First-principles data

| Formula | Space group | Method | Heat of formation [eV per atom] |
|---|---|---|---|
| Hf5Ga2B8 | P-6m2, hexagonal | r²SCAN | -0.90 |
| SiOS3 | P31 | r²SCAN+rVV10 | -1.02 |
| La5YIr3 | Cm, monoclinic | r²SCAN | -0.69 |
| Na2TiMoO6 | C2 | r²SCAN | -2.46 |
| Zn15Sn16GeO48 | R3 | r²SCANh | -1.72 |
| Li6InN3 | P-1, triclinic | r²SCANh | -0.42 |
| Sr3Bi4O9 | P2_1/m, monoclinic | r²SCAN+rVV10 | -2.03 |
| SrCaGaTaO6 | Pc, monoclinic | r²SCAN | -3.04 |
| Bi2Mg8O11 | P-1, triclinic | r²SCAN+U | -2.61 |
| Ta4W3As2 | I4/mmm, tetragonal | r²SCAN | -0.27 |
| MoAuB2 | P3m1, trigonal | r²SCAN | -0.12 |
| InSb31O48 | P1, triclinic | r²SCANh | -1.39 |
| Pd6AsS | Pmc2_1, orthorhombic | HSEsol | -0.41 |
| CdIn2SnN4 | I-42m, tetragonal | r²SCAN+rVV10 | -0.04 |
| 2H-barium nickel trioxide | - | r²SCAN+U | -1.88 |
| W2Si | I4/mcm | r²SCAN | -0.13 |